Computed values

When an O atom (of a hydroxyl; neighbours Ga at 1.89 Å (which has 5 O), In at 2.27 Å (6 O), Ga at 2.31 Å (5 O); H at 1.002 Å; 1.0 Å from the defect) at interstitial H (charge +1; as a hydroxyl; nearest metals Ga at 2.5 Å, Ga at 2.6 Å, Ga at 2.7 Å, In at 2.8 Å and Zn at 2.8 Å) in a-InGaZnO4 obtained at a quenching rate of 270 K ps⁻¹ is calculated with HSE06 ΔSCF on r2SCAN geometries (remark: a learned potential made the glass; without the cell's charged background, about 0.2 eV higher per unit of positive charge), the core-level O 1s binding-energy shift (relative to its element's mean in the defect-free film) is 1.27 eV.

We ran DFT-HSE06 on Ce-doped t-ZrO2 (P42/nmc) at 6.25% of cation sites, with dopants filling successive neighbouring cation planes perpendicular to the polar-phase c axis (no external stress, supercell composition Zr30Ce2O64) (remark: the same calculation in r2SCAN+rVV10 missed its lab check) and found that its mean static permittivity (at fixed strain) is 52.0, its lowest principal static permittivity (at fixed strain) is 19.3, its middle principal static permittivity (at fixed strain) is 67.5 and its highest principal static permittivity (at fixed strain) is 69.3.

When Ni-doped polar orthorhombic ZrO2 (Pca2₁) with Ni on 9.38% of cation sites and charge-compensating vacancies on 4.69% of O sites (unstressed, one Zr29Ni3O61 SQS, uniform polarization inversion, SA-type oxygen displacement across the cation planes, Pbcm structure on the path) is calculated with DFT-PBEsol (remark: the same calculation in r2SCAN+rVV10 missed its lab check; real films switch at far lower fields), the intrinsic coercive field from the path's steepest slope (forward) is 15.0 MV/cm and the intrinsic coercive field from the path's steepest slope (backward) is 10.8 MV/cm.

We ran harmonic transition-state theory on optB88-vdW//rev-vdW-DF2 on the reaction Ti(N(CH3)2)3(Cp)* + H* → Ti(N(CH3)2)3* + CpH* on N/Ti-terminated TiN(100) (remark: the same calculation in rev-vdW-DF2 missed its lab check on barriers; the path may rise further; a lower path, on which other bonds change too, may exist; only an estimate, as no saddle converged) and found that its log10 of the forward rate constant in s⁻¹ (200 °C, per site at unit coverages) is -6.6, its log10 of the forward rate constant in s⁻¹ (300 °C, per site at unit coverages) is -3.0, its log10 of the forward rate constant in s⁻¹ (400 °C, per site at unit coverages) is -0.5 and its log10 of the backward rate constant in s⁻¹ (300 °C, per site at unit coverages) is -11.8.

When CH3CCH3 adsorbed on Co/Si-terminated CoSi(100) is calculated with rev-vdW-DF2 (remark: this method missed its lab check), the formation energy (against CH4(g) and H2(g)) is 1.82 eV.

We ran DFT-HSE06 on a Ti interstitial (Ti_i) in silicon (Si) (N↑ − N↓ equivalent to 3 μB at q = +1 and 2 μB at q = 0) (remark: this level is far from its measurements) and found that its mass-weighted displacement ΔQ between the charge states (+1/0) is 0.68 amu^½ Å and its largest displacement of an atom between the charge states (+1/0) is 0.04 Å.

We ran CCSD(T)//ωB97X-D3(BJ) on the gas-phase ion-pair formation e⁻ + SbH2(vinyl) → SbH2⁻ + C2H3⁺ + e⁻ (remark: not checked against measurements) and found that its thermochemical threshold energy at 0 K is 10.00 eV.

When an O atom (bonded to 2 In and 2 Zn; to 2 In and 1 Zn without the defect; 3.46 Å from the defect) at an O vacancy holding one H (charge +1; as H on metal; the missing O was bonded to 2 In and 2 Zn; nearest metals Zn at 1.8 Å, In at 2.2 Å, In at 2.4 Å, Zn at 2.6 Å and Zn at 3.0 Å) in amorphous In-Zn oxide (In:Zn = 1:3) is calculated with LAK on r2SCAN geometries (remark: such values missed their lab check; a learned potential made the glass; the sign means little, as η is near 1), the quadrupole coupling C_Q of ¹⁷O is -2.89 MHz.